First-principles data

Calculations on LiRuO<sub>3</sub> in R-3 with r2SCAN meta-GGA yield a modulus of rigidity of 25 GPa and an elastic modulus (E) of 67 GPa. With r2SCAN meta-GGA, we obtain for NiPtGe<sub>2</sub>(011) surface in Pmn2<sub>1</sub> (without spin polarization) a surface energy of 1.30 J/m^2. With r2SCAN meta-GGA, we obtain for Sc<sub>4</sub>CuAu<sub>3</sub> in Im-3m a compression modulus of 112 GPa. With HSE06 hybrid DFT, we obtain for Na<sub>4</sub>W<sub>11</sub>Si<sub>18</sub> in P4/nmm a calculated band gap E<sub>g</sub> of 0.00 eV. With r2SCAN+rVV10, we obtain for Pb17BiTi6O36 in Cm (remark: or more) an effective electron mass m<sub>n</sub>* in the direction of largest mass of 50 m_0 and a largest principal effective mass of holes of 50 m_0. Calculations on strontium pyroniobate (Sr<sub>2</sub>Nb<sub>2</sub>O<sub>7</sub>) in Fd-3m with the RPA on two polymorphs (on r2SCAN's orbitals) yield a ΔE<sub>RPA</sub> (this structure minus the other) of 85 meV per atom. With r2SCAN+U, we obtain for KCa<sub>7</sub>YCu<sub>7</sub>F<sub>32</sub> in P2 (remark: the magnetic order is undecided) a maximum local magnetic moment of 0.80 μ_B, a saturation magnetization of 0.02 T and an energy gain of the FM state over the most stable alternative spin configuration of 0.0 meV per magnetic atom. Calculations on Ba<sub>4</sub>La<sub>2</sub>Fe<sub>3</sub>GaO<sub>12</sub>F<sub>2</sub> in Pmma with r2SCAN+U yield a cell volume per atom of 14.2 A^3/atom. With r2SCAN meta-GGA, we obtain for Ba<sub>3</sub>Sr<sub>3</sub>Sc<sub>2</sub>Ir<sub>2</sub>O<sub>12</sub> in R32 a cell volume per atom of 14.6 A^3/atom. With r2SCAN meta-GGA, we obtain for ZrAu<sub>2</sub> in I4/mmm (without spin polarization) an E<sub>form</sub> of -0.63 eV atom⁻¹. With r2SCAN, with faces that a learned potential relaxed and DFT didn't, we obtain for Y<sub>3</sub>Zr<sub>3</sub>AuBi<sub>2</sub> in P-62m (face: (0 0 1)) a nanoparticle formation energy ΔE<sub>f</sub> at a size of 5 nm, using slab models relaxed only with a machine-learned interatomic potential of -0.321 eV atom⁻¹. With r2SCAN meta-GGA, we obtain for MgHfGe<sub>3</sub>O<sub>9</sub> in P-1 a modulus of rigidity of 101 GPa and an elastic modulus (E) of 262 GPa. Calculations on KNa<sub>11</sub>BiNb<sub>3</sub>O<sub>16</sub> in P1 with r2SCAN meta-GGA yield a calculated band gap E<sub>g</sub> of 2.65 eV. With r2SCAN meta-GGA, we obtain for Ta<sub>5</sub>Ga<sub>2</sub>Sn(111) surface in Fmmm an E<sub>vac</sub> − E<sub>F</sub> of 4.32 eV. With r2SCAN meta-GGA, we obtain for ψ-Au<sub>3</sub>In<sub>2</sub> a net magnetization of 0.00 μ_B/atom. With r2SCAN meta-GGA, we obtain for Mg<sub>2</sub>MnO<sub>4</sub> in P4<sub>1</sub>22 an E<sub>form</sub> of -2.62 eV atom⁻¹. Calculations on Ni<sub>2</sub>FeSb in P4/nmm with r2SCAN meta-GGA yield an E<sub>form</sub> of -0.03 eV atom⁻¹. Calculations on Mg3Ta4O12F2 in C2/c with r2SCAN meta-GGA yield a net magnetization of 0.00 μ_B/atom. With r2SCAN meta-GGA, we obtain for Ta<sub>18</sub>Ru<sub>7</sub>(001) surface in I4/mmm (slab: large) a hydrogen adsorption energy calculated with the r²SCAN functional of -0.40 eV. With r2SCAN meta-GGA, we obtain for GeSi<sub>2</sub>N<sub>4</sub> in P6<sub>3</sub>/m a compression modulus of 234 GPa. With r2SCAN meta-GGA, we obtain for Cu at infinite dilution in Zr<sub>5</sub>CN<sub>4</sub> in P6<sub>3</sub>/mmc a ΔH<sub>sol</sub>(Cu) of 1.85 eV, a solution enthalpy ΔH<sub>sol</sub> of Cu at the solid solubility limit of 1.85 eV, a relaxation volume of the Cu solute of -0.9 Å^3 and an excess of the dissolution enthalpy at saturation over its element-referenced value of 0.00 eV. Calculations on Ba<sub>4</sub>MnCu<sub>4</sub>Ga in P2/m with r2SCAN+rVV10 yield a cell volume per atom of 31.0 A^3/atom. Calculations on Nb<sub>2</sub>Co<sub>3</sub>Ge(10-10) surface in P6<sub>3</sub>/mmc with r2SCAN meta-GGA yield an E<sub>vac</sub> − E<sub>F</sub> of 4.67 eV. With HSE06 hybrid DFT, we obtain for α′-gallium sesquisulfide in Cc a calculated direct band gap of 3.06 eV, a ρ of 3.53 g cm⁻³ and a signed distance to the hull of all other phases (positive above) of -24 meV per atom. As measured, it has a band gap of 3.4 eV and a density of 3.65 g/cm³ (298 K). Calculations on Ta<sub>3</sub>Re<sub>2</sub>(001) surface in I4/mmm with GGA-PBEsol yield an E<sub>vac</sub> − E<sub>F</sub> of 4.28 eV. Calculations on Cs<sub>12</sub>Ag<sub>6</sub>Bi<sub>5</sub>AuCl<sub>36</sub> in C2/m with r2SCAN meta-GGA yield an electron effective mass in the lightest direction of 5.31 m_0, an effective electron mass m<sub>n</sub>* in the direction of largest mass of 35.26 m_0, an energy separation to the next conduction band at the CBM of 1.97 eV, a minimum CB to CB+1 separation ΔE<sub>min</sub> around the CBM of 1.81 eV, an energy separation between the CBM and the opposite-spin conduction band edge of 0.00 eV and a hole effective mass in the lightest direction of 0.40 m_0. Calculations on CaYPt<sub>4</sub>Si<sub>4</sub> in P4mm with r2SCAN meta-GGA yield a ρ of 9.83 g cm⁻³, a signed distance to the hull of all other phases (positive above) of 0 meV per atom, an atomisation energy per atom of 5.85 eV atom⁻¹ and an electronic density of states at the Fermi level N(E<sub>F</sub>) of 0.42 per eV per atom. With r2SCAN meta-GGA, we obtain for ZrMn<sub>2</sub>Fe<sub>4</sub>Sn<sub>6</sub> in Cmmm a cell volume per atom of 17.5 A^3/atom. Calculations on Pb<sub>2</sub>SnO<sub>6</sub> in P4<sub>2</sub>/mnm with r2SCAN meta-GGA yield a net magnetization of 0.00 μ_B/atom. With r2SCAN meta-GGA, we obtain for Y<sub>4</sub>InTe<sub>3</sub> in Pm-3m a ⟨γ⟩_Wulff of 0.53 J/m^2, a fractional area of the dominant set of symmetry-equivalent faces on the Wulff polyhedron of 100 %, a flatness of the minimum-surface-energy crystal shape of 1, an elongation of the equilibrium morphology of 1, an equilibrium morphology sphericity of 0.81 and an E<sub>form</sub> (5 nm NP) of -1.187 eV atom⁻¹. With r2SCAN meta-GGA, we obtain for Gd<sub>12</sub>Mg<sub>3</sub>Al<sub>10</sub>Si<sub>6</sub>O<sub>48</sub> in P1 a cell volume per atom of 11.5 A^3/atom. Calculations on Ba<sub>24</sub>RhN<sub>7</sub>F<sub>24</sub>(20-1) surface in Cm with r2SCAN meta-GGA yield a surface energy of 0.27 J/m^2.